Calculations on the reaction LaCp3 → C15H14La* + H* (by C-H scission; LaCp3 = tris(cyclopentadienyl)lanthanum) at a full inhibitor layer of aniline (bound by aniline → C6H6N* + ½ H2; 2.7 per nm²), less one molecule per cell, on bare W(110) (1.48 nm² cell) with r2SCAN+rVV10 (remark: not checked against measurements) yield a TS energy relative to separated reactants of -1.45 eV, a surface reaction barrier starting from the adsorbed state of 0.50 eV, a ΔETS, inhibited minus uninhibited surface, each at its best site of 2.04 eV and an energy of the adsorbed products relative to the separated reactants of -2.47 eV.
With optB88-vdW//r2SCAN+rVV10, we obtain for the reaction Ru(acac)3 → Ru(acac)2* + acac* (Ru(acac)3 = tris(acetylacetonato)ruthenium) at a full inhibitor layer of (dimethylamino)trimethylsilane (bound by SiMe3(NMe2) → SiC5H14N* + ½ H2; 1.9 per nm²), less one molecule per cell, on bare Ru(0001) (1.57 nm² cell) (remark: not checked against measurements) a TS energy relative to separated reactants of -0.75 eV, a surface reaction barrier starting from the adsorbed state of 0.37 eV, a ΔETS, inhibited minus uninhibited surface, each at its best site of 2.16 eV and an energy of the adsorbed products relative to the separated reactants of -2.13 eV.
Calculations on the reaction Mo(CO)6 → Mo(CO)5* + CO at a full inhibitor layer of octylphosphonic acid (bound by OctPO3H2 + OH* → PC8H18O3* + H2O; 4.1 per nm²) on amorphous SiO2 with 4.1 OH per nm² (1.45 nm² cell) with r2SCAN+rVV10 (remark: not checked against measurements; from a constrained structure, not a true saddle; one patch of a glass that a learned potential made; the slab has a lower form) yield a TS energy relative to separated reactants of 5.51 eV, a surface reaction barrier starting from the adsorbed state of 6.01 eV and a ΔETS, inhibited minus uninhibited surface, each at its best site of 5.13 eV.
With optB88-vdW//r2SCAN+rVV10, we obtain for the reaction C4H3S* + H2O → thiophene + OH* at a full inhibitor layer of thiophene (bound by thiophene → C4H3S* + ½ H2; 4.7 per nm²) on clean copper (111) surface (1.48 nm² cell) (remark: r2SCAN+rVV10 missed its lab check on layers' densities and losses; a higher saddle may lie on the way; the reference surface relaxed to a lower form; the surface rearranged as it relaxed) a TS energy relative to separated reactants of 0.67 eV.
With optB88-vdW//r2SCAN+rVV10, we obtain for the reaction [C5HF6O2]* + HfCl4 → Cl* + [C5HF6O2]HfCl3* at a full inhibitor layer of hexafluoroacetylacetone (enol) (bound by Hhfac + OH* → C5HO2F6* + H2O; 2.5 per nm²), less one molecule per cell, on amorphous HfO2 with 6.7 OH per nm² (1.19 nm² cell) (remark: not checked against measurements; a lower path may exist; one patch of a glass that a learned potential made; the reference layer relaxed to a lower form; the top may be a constrained point on the way into the layer; the top of the way in, as none of the reaction's own was located) a TS energy relative to separated reactants of -0.67 eV.
Calculations on the reaction Ru(EtCp)2 → C14H17Ru* + H* (by C-H scission, on the surface's metal atoms; Ru(EtCp)2 = bis(ethylcyclopentadienyl)ruthenium) at a full inhibitor layer of (dimethylamino)dimethyl(octyl)silane (bound by SiMe2(nOct)(NMe2) → SiC12H28N* + ½ H2; 1.1 per nm²) on bare TiN(100) (1.78 nm² cell) with rev-vdW-DF2//r2SCAN+rVV10 (remark: not checked against measurements) yield a TS energy relative to separated reactants of 1.32 eV, a ΔETS, inhibited minus uninhibited surface, each at its best site of 0.83 eV and an energy of the adsorbed products relative to the separated reactants of 1.16 eV.